Computed values

We ran MACE-MPA-0 (machine-learned potential) on ScPd4ZnInGa [Immm] (remark: doubtful: it relaxed to a cell whose proportions differ from the given one's by over 8%) and found that its bulk modulus K is 114 GPa.